Computed values

With rev-vdW-DF2, we obtain for substitutional B at the Mo site 1.1 Å below the Si-terminated (112) surface of tetragonal MoSi<sub>2</sub> (B moves off-site on relaxation) (remark: this method missed its lab check on pure metals; metastable, as a structure with a displaced host atom lies lower) a substitution energy (B taken from gaseous BH3 minus 3/2 H2, Mo returned to solid Mo) of 2.86 eV.

Calculations on a substitutional Ga impurity at a lattice site 4.5 Å beneath the (111) surface of Pd with RPBE on rescaled rev-vdW-DF2 geometries (remark: the same calculation in rev-vdW-DF2 missed its lab check on pure metals) yield a substitution energy (Ga taken from gaseous GaH3 minus 3/2 H2, Pd returned to solid Pd) of -3.22 eV.

With RPBE on r2SCAN geometries, we obtain for substitutional Ir on the Ti site in amorphous Ti<sub>35</sub>Al<sub>15</sub>N<sub>50</sub> (averaged over sites) (remark: not checked against measurements; a learned potential made the glass) a substitution energy (against bulk Ir and bulk Ti) of 3.28 eV.

With rev-vdW-DF2, we obtain for Ru in place of one Ta atom in the top plane of the Ta(110) surface (remark: this method missed its lab check on pure metals) a substitution energy (Ru taken from solid Ru, Ta returned to solid Ta) of -0.95 eV and a segregation energy (from the like site 4.6 Å deep, negative if this site is favored) of 0.22 eV.

With RPBE on rescaled rev-vdW-DF2 geometries, we obtain for Pt substituting for one Si atom at a depth of 1.9 Å in Si-terminated NbSi<sub>2</sub>(10-12) (remark: the same calculation in rev-vdW-DF2 missed its lab check on pure metals) a substitution energy (Pt taken from solid Pt, Si returned to solid Si) of 0.66 eV and a segregation energy (from the like site 4.1 Å deep, negative if this site is favored) of -0.40 eV.

With rev-vdW-DF2, we obtain for W in place of one Si atom 0.6 Å below the Ni-terminated δ-Ni2Si(100) surface (axes b < a < c) (remark: this method missed its lab check on pure metals; the clean slab may be magnetic) a substitution energy (W taken from solid W, Si returned to solid Si) of 2.58 eV.

With RPBE on rescaled rev-vdW-DF2 geometries, we obtain for the CoSi<sub>2</sub>(111) slab with one F atom substituted at the Co site 3.8 Å below its Si-terminated surface (F moves off-site on relaxation) (remark: the same calculation in rev-vdW-DF2 missed its lab check on pure metals; the thin clean slab is slightly more stable with its upper planes slid) a substitution energy (F taken from gaseous HF minus ½ H2, Co returned to ferromagnetic solid Co) of 2.97 eV.

Calculations on substitutional Ag on the Ru site in amorphous Ru<sub>50</sub>Ta<sub>50</sub> (averaged over sites) with r2SCAN (remark: not checked against measurements; a learned potential made the glass; only 2 sites gave a value) yield a substitution energy (against bulk Ag and bulk Ru) of 1.47 eV.

Calculations on Ni/Si-terminated NiSi(111) with one Si atom 2.5 Å below the surface replaced by Sb (indexed with b < a < c) with rev-vdW-DF2 (remark: this method missed its lab check on pure metals) yield a substitution energy (Sb taken from gaseous SbH3 minus 3/2 H2, Si returned to solid Si) of -0.12 eV and a segregation energy (from the like site 4.9 Å deep, negative if this site is favored) of -0.10 eV.

With BEEF-vdW on rescaled rev-vdW-DF2 geometries, we obtain for a substitutional F impurity at a lattice site 4.5 Å beneath the (0001) surface of Ti (F moves off-site on relaxation) (remark: the same calculation in rev-vdW-DF2 missed its lab check on pure metals; magnetic, but relaxed without spin) a substitution energy (F taken from gaseous HF minus ½ H2, Ti returned to solid Ti) of 0.57 eV.

With rev-vdW-DF2, we obtain for a stepped Ru(10-15) slab with one Sn-for-Ru substitution in its topmost atomic plane (remark: this method missed its lab check on pure metals) a substitution energy (Sn taken from solid α-Sn, Ru returned to solid Ru) of -2.34 eV and a segregation energy (from the like site 3.9 Å deep, negative if this site is favored) of -3.02 eV.

Calculations on the RuAl(100) slab with one Pt atom substituted at the Ru site 4.3 Å below its Al-terminated surface with r2SCAN+rVV10 on rescaled rev-vdW-DF2 geometries (remark: the same calculation in rev-vdW-DF2 missed its lab check on pure metals) yield a substitution energy (Pt taken from solid Pt, Ru returned to solid Ru) of -1.51 eV.

Calculations on a substitutional Br impurity at a lattice site 1.8 Å beneath the (100) surface of Cu with r2SCAN+rVV10 on rescaled rev-vdW-DF2 geometries (remark: the same calculation in rev-vdW-DF2 missed its lab check on pure metals; metastable, as the impurity lies over 1 eV lower away from the site) yield a substitution energy (Br taken from gaseous HBr minus ½ H2, Cu returned to solid Cu) of 2.58 eV and a segregation energy (from the like site 5.4 Å deep, negative if this site is favored) of 0.11 eV.

With rev-vdW-DF2, we obtain for Si in place of one Ir atom 4.4 Å below the Al/Ir-terminated IrAl(110) surface (remark: this method missed its lab check on pure metals) a substitution energy (Si taken from solid Si, Ir returned to solid Ir) of 2.97 eV.

Calculations on substitutional Cu on the Ta site in amorphous Ru<sub>37</sub>Ta<sub>37</sub>N<sub>26</sub> (averaged over sites) with PBEsol on r2SCAN geometries (remark: not checked against measurements; a learned potential made the glass; only 2 sites gave a value) yield a substitution energy (against bulk Cu and bulk Ta) of 2.39 eV.

With BEEF-vdW on rescaled rev-vdW-DF2 geometries, we obtain for Al/Ni-terminated NiAl(110) with one Ni atom 2.1 Å below the surface replaced by B (B moves off-site on relaxation) (remark: the same calculation in rev-vdW-DF2 missed its lab check on pure metals) a substitution energy (B taken from gaseous BH3 minus 3/2 H2, Ni returned to ferromagnetic solid Ni) of 1.62 eV and a segregation energy (from the like site 4.2 Å deep, negative if this site is favored) of -0.30 eV.

Calculations on Rh on Ta's site in amorphous Ta39Al14N47 (mean over sites) with PBEsol on r2SCAN geometries (remark: not checked against measurements; a learned potential made the glass) yield a substitution energy (against bulk Rh and bulk Ta) of 1.64 eV.

With rev-vdW-DF2, we obtain for the NiSi<sub>2</sub>(111) slab with one Cu atom substituted at the Ni site 3.8 Å below its Si-terminated surface (remark: this method missed its lab check on pure metals) a substitution energy (Cu taken from solid Cu, Ni returned to ferromagnetic solid Ni) of 1.83 eV.

Calculations on Mo in place of one Co atom 1.9 Å below the ferromagnetic Co(0001) surface with RPBE on rescaled rev-vdW-DF2 geometries (remark: the same calculation in rev-vdW-DF2 missed its lab check on pure metals) yield a substitution energy (Mo taken from solid Mo, Co returned to ferromagnetic solid Co) of 0.69 eV and a segregation energy (from the like site 4.0 Å deep, negative if this site is favored) of -0.02 eV.

Calculations on Br in place of one Ir atom 4.6 Å below the stepped Ir(211) surface with rev-vdW-DF2 (remark: this method missed its lab check on pure metals) yield a substitution energy (Br taken from gaseous HBr minus ½ H2, Ir returned to solid Ir) of 4.73 eV.

Calculations on N substituting for one Rh atom 0.7 Å beneath the stepped Rh(211) surface (N moves off-site on relaxation) with r2SCAN+rVV10 on rescaled rev-vdW-DF2 geometries (remark: the same calculation in rev-vdW-DF2 missed its lab check on pure metals; the slab may have a lower magnetic state; metastable, as a structure with a displaced host atom lies over 1 eV lower) yield a substitution energy (N taken from gaseous NH3 minus 3/2 H2, Rh returned to solid Rh) of 2.26 eV and a segregation energy (from the like site 4.5 Å deep, negative if this site is favored) of -1.43 eV.

With RPBE on rescaled rev-vdW-DF2 geometries, we obtain for Cl in place of one Mo atom 0.7 Å below the stepped Mo(321) surface (Cl relaxes off the site) (remark: the same calculation in rev-vdW-DF2 missed its lab check on pure metals; run without spin, though it may be magnetic; metastable, as the impurity lies lower away from the site) a substitution energy (Cl taken from gaseous HCl minus ½ H2, Mo returned to solid Mo) of -0.36 eV and a segregation energy (from the like site 4.0 Å deep, negative if this site is favored) of -4.72 eV.

With RPBE on rescaled rev-vdW-DF2 geometries, we obtain for Al/Co-terminated CoAl(110) with one Co atom 0.2 Å below the surface replaced by F (F moves off-site on relaxation) (remark: the same calculation in rev-vdW-DF2 missed its lab check on pure metals; run without spin, though it may be magnetic) a substitution energy (F taken from gaseous HF minus ½ H2, Co returned to ferromagnetic solid Co) of -0.47 eV and a segregation energy (from the like site 4.1 Å deep, negative if this site is favored) of -3.25 eV.

With r2SCAN+rVV10 on rescaled rev-vdW-DF2 geometries, we obtain for O in place of one Al atom 2.7 Å below the Al-terminated γ-TiAl(110) surface (indices of the four-atom cell, O relaxes off the site) (remark: the same calculation in rev-vdW-DF2 missed its lab check on pure metals; the slab may have a lower magnetic state) a substitution energy (O taken from gaseous H2O minus H2, Al returned to solid Al) of 0.33 eV and a segregation energy (from the like site 5.5 Å deep, negative if this site is favored) of -0.14 eV.

With r2SCAN+rVV10 on rescaled rev-vdW-DF2 geometries, we obtain for the θ-CuAl<sub>2</sub>(001) slab with one H atom substituted at the Cu site 3.5 Å below its Al-terminated surface (H sits at the side of the vacancy, whose formation is included) (remark: the same calculation in rev-vdW-DF2 missed its lab check on pure metals) a substitution energy (H taken from gaseous ½ H2, Cu returned to solid Cu) of 1.55 eV.

With r2SCAN+rVV10 on rescaled rev-vdW-DF2 geometries, we obtain for B substituting for one Al atom at a depth of 5.4 Å in Al-terminated Al<sub>3</sub>Ti(110) (remark: the same calculation in rev-vdW-DF2 missed its lab check on pure metals) a substitution energy (B taken from gaseous BH3 minus 3/2 H2, Al returned to solid Al) of 1.11 eV.

With r2SCAN, we obtain for substitutional Au on the Ru site in amorphous Ru<sub>50</sub>Ta<sub>50</sub> (averaged over sites) (remark: not checked against measurements; a learned potential made the glass; only 2 sites gave a value) a substitution energy (against bulk Au and bulk Ru) of 0.55 eV.

Calculations on Al/Sc-terminated Al<sub>3</sub>Sc(111) with one Sc atom 4.9 Å below the surface replaced by Ir with RPBE on rescaled rev-vdW-DF2 geometries (remark: the same calculation in rev-vdW-DF2 missed its lab check on pure metals) yield a substitution energy (Ir taken from solid Ir, Sc returned to solid Sc) of 1.17 eV.

With r2SCAN+rVV10 on rescaled rev-vdW-DF2 geometries, we obtain for B in place of one Si atom 0.5 Å below the Si-terminated tetragonal WSi2(112) surface (remark: the same calculation in rev-vdW-DF2 missed its lab check on pure metals) a substitution energy (B taken from gaseous BH3 minus 3/2 H2, Si returned to solid Si) of -0.27 eV and a segregation energy (from the like site 4.4 Å deep, negative if this site is favored) of -0.99 eV.

Calculations on substitutional Ag on the Ti site in amorphous TiSi (averaged over sites) with PBEsol on r2SCAN geometries (remark: not checked against measurements; a learned potential made the glass) yield a substitution energy (against bulk Ag and bulk Ti) of 1.76 eV.

Calculations on Ta in place of one Pt atom 4.0 Å below the Si-terminated PtSi(011) surface (axes b < a < c) with r2SCAN+rVV10 on rescaled rev-vdW-DF2 geometries (remark: the same calculation in rev-vdW-DF2 missed its lab check on pure metals) yield a substitution energy (Ta taken from solid Ta, Pt returned to solid Pt) of 1.18 eV.

Calculations on nitrogen replacing one silicon atom in the outermost layer of the (0001) surface of Ti<sub>5</sub>Si<sub>3</sub> terminated by silicon and titanium with RPBE on rescaled rev-vdW-DF2 geometries (remark: the same calculation in rev-vdW-DF2 missed its lab check on pure metals) yield a substitution energy (N taken from gaseous NH3 minus 3/2 H2, Si returned to solid Si) of -0.05 eV and a segregation energy (from the like site 5.1 Å deep, negative if this site is favored) of -2.39 eV.